With PBEsol at r²SCAN's lattice, we obtain for Zr on Hf's site next to interstitial N in monoclinic HfO2 (P21/c) (charge -1, at a 3-fold site of O, C1 symmetry) a N–O bond length at the defect of 1.492 Å.